An atomically thin sheet of MoSSe (P6_3mc) (N = 2 layers) was studied in PBE+D3(BJ) (remark: doubtful), where its electron affinity χ equals 3.59 eV.
a RhNiAs(100) slab (P4/nmm) (film thickness 8.9 Å) was studied in GGA-PBE, where its density of states within about 0.2 eV of the Fermi energy equals 0.543 states/eV per atom.
Within rev-vdW-DF2, a sheet of InSb3Se3TeS2 (remark: doubtful) is found to have an electron affinity χ of 4.75 eV.
Within mBJ, C on the N site (site 1 of 3) in In2B3N5 (Imm2) (C doping level: 10%) is found to have a total magnetic moment per cell of 1.001 μ_B and a largest on-site spin moment of 0.197 μ_B.
Within GGA-PBEsol, an ottemannite Sn2S3(010) slab (Pnma) (film thickness 7.6 Å) is found to have an electron affinity χ of 4.17 eV. Measurements on Sn2S3 (Pnma) find an electron affinity of 3.56 eV (single crystal, 300 K, XPS and IPES).
Ti substituting for Zr in Cs2ZrI6 (Fm-3m) (1 in 4) was studied in PET-OMat-S (machine-learned potential), where its substitutional energy equals 1.24 eV.
A (100)-cut slab of HfO2 (thickness of about 10 Å, with substitution of the outermost O by S) was studied in GGA-PBEsol, where its ionisation energy equals 6.56 eV.
The (010) surface of Ga (Cmce) (7.8 Å film) was studied in GGA-PBE (remark: doubtful), where its density of states within about 0.2 eV of the Fermi energy equals 0.439 states/eV per atom.
Within DFT-LDA, luzonite-type In0.75Ga0.25As (P-43m) is found to have a cell volume per atom of 26.2 Å^3/atom.
Within MACE-MPA-0 (machine-learned potential), Ni3Bi4 (C2/m) is found to have a formation energy from the elements of 0.01 eV/atom.
Within GGA-PBE, Ge on the Ga site (next to 4 N) in Ga2AlN2P (P3m1) (Ge doping level: 6.25%) is found to have an a-axis length of 3.415 Å, a lattice parameter c of 16.87 Å, a doped-site bond distance d_avg, averaged over the 4 nearest neighbours of 2.006 Å and a ΔV/V (per-atom volumes) of 0.793 %.
In on the Sr site in cubic SrF2 (Fm-3m) (site fraction 1/8) was studied in HSE06@PBE, where its computed largest energy gap near the Fermi level equals 4.844 eV, its computed energy gap between occupied and unoccupied states equals 1.188 eV, its total magnetic moment per cell equals 1 μ_B and its largest on-site spin moment equals 0.343 μ_B.